First-principles data

[r2SCAN+rVV10] polar Pca2_1 Hf0.5Zr0.5O2(001) slab between the (110) faces of two molybdenum electrodes shorted together, 8 cation planes thick, ordered alloy, bcc Mo strained to fit the film, abrupt single-domain model, polarization counted from cubic fluorite, with V in place of all the outermost cations and 1/2 O added for each outermost cation at its top interface, polarized toward the top interface, planes counted from the interface that the polarization points away from (remark: not checked against measurements): N(E_F) in cation plane 1 = 0.078 per eV per cation, N(E_F) in cation plane 2 = 0.0039 per eV per cation, N(E_F) in cation plane 3 = 0.00020 per eV per cation, N(E_F) in cation plane 4 = 2.7e-05 per eV per cation, N(E_F) in cation plane 5 = 0.00016 per eV per cation, N(E_F) in cation plane 6 = 0.0023 per eV per cation